With DFT-HSE06, we obtain for the point defect Cd_{V} in beta-BaV2P4O14 (substituted fraction x = 1/4) a ΔE_sub of 4.93 eV.

Calculations on the point defect Ba_{La} in SrLaRu2Ge2 (space group P4mm) (substituted fraction x = 1/4) with BEEF-vdW yield a ΔE_sub of 0.66 eV.

With MACE-MPA-0 (machine-learned potential), we obtain for the point defect Sc_{Pt} in PtCu3 (space group Pm-3m) (substituted fraction x = 1/8) a ΔE_sub of -0.09 eV.

With DFT-PBEsol, we obtain for the point defect Pt_{Rh} in MgRh2In (space group Fm-3m) (substituted fraction x = 1/16) a ΔE_sub of -0.47 eV.

With DFT-HSE06, we obtain for the point defect Si_{As} (site 4 of 4) in GaAl4PAs4 (space group P1) (substituted fraction x = 1/12) (remark: doubtful) a ΔE_sub of 2.76 eV.

With r²SCAN+SOC, we obtain for the point defect In_{Al} in Sc2AlN (space group P6_3/mmc) (substituted fraction x = 1/8) a ΔE_sub of -0.34 eV.

Calculations on Si substituting for Ga in Sr3TaGa2O9 (space group P-3m1) (1 in 4) with DFT-PBEsol yield a ΔE_sub of -4.42 eV.

With DFT-r2SCAN, we obtain for the point defect Co_{Pt} in HfPtNi4 (space group F-43m) (substituted fraction x = 1/4) (remark: doubtful: the cells may be in different spin or electronic states, so their differences needn't come from the stated change) a ΔE_sub of 1.14 eV.